Simulation summary

Formula	Case	Functional	Remark	Initial-state oxygen 1s core-electron binding energy minus its mean value in the film without defects [eV]	Defect-induced initial-state shift in the O 1s binding energy of the same atom [eV]
amorphous InGaZnO4 with a low mass density of 4.75 g cm⁻³	O atom (bonded to 2 In and 1 Ga; 2.79 Å from the defect) at interstitial H (charge -1; as H on metal; nearest metals Ga at 1.6 Å, In at 2.3 Å, Zn at 2.7 Å, Ga at 3.0 Å and Ga at 3.0 Å)	r2SCAN	not checked against measurements; a learned potential made the glass; usually not the lowest form at this charge; includes a lasting rearrangement of the glass; without the cell's charged background, about 0.2 eV higher per unit of positive charge; with the core hole its sign may differ	-0.19	-0.40